First-principles data

rhombohedral RuRhSr2O6 (R-3), evaluated at temperature T = 300 K
functional: r2SCAN
κL: 2.1 W m⁻¹ K⁻¹
isotope-pure lattice thermal conductivity (LTC): 2.1 W m⁻¹ K⁻¹
κL at 100 nm grain size: 2.0 W m⁻¹ K⁻¹
lattice heat diffusivity: 0.75 mm²/s
CV: 2.77 MJ/(m³ K)
heat-capacity-weighted anharmonic phonon linewidth as a percentage of frequency: 4.8

orthorhombic CuTb2KS4 (Cmcm), evaluated at temperature T = 600 K
functional: r2SCAN
κL: 1.5 W m⁻¹ K⁻¹
isotope-pure lattice thermal conductivity (LTC): 1.5 W m⁻¹ K⁻¹
κL at 100 nm grain size: 1.2 W m⁻¹ K⁻¹
lattice heat diffusivity: 0.82 mm²/s
CV: 1.78 MJ/(m³ K)
heat-capacity-weighted anharmonic phonon linewidth as a percentage of frequency: 5.0

ZnSb2O4 (P42/mbc), at 300 K
functional: r2SCAN
κL: 2.0 W m⁻¹ K⁻¹
isotope-pure lattice thermal conductivity (LTC): 2.0 W m⁻¹ K⁻¹
κL at 100 nm grain size: 1.7 W m⁻¹ K⁻¹
lattice heat diffusivity: 0.93 mm²/s
CV: 2.15 MJ/(m³ K)
heat-capacity-weighted anharmonic phonon linewidth as a percentage of frequency: 3.3

cubic BiK3Te3 (P2_13), evaluated at temperature T = 300 K
functional: r2SCAN+rVV10
κL: 0.33 W m⁻¹ K⁻¹
isotope-pure lattice thermal conductivity (LTC): 0.33 W m⁻¹ K⁻¹
κL at 100 nm grain size: 0.29 W m⁻¹ K⁻¹
lattice heat diffusivity: 0.32 mm²/s
CV: 1.05 MJ/(m³ K)
heat-capacity-weighted anharmonic phonon linewidth as a percentage of frequency: 4.6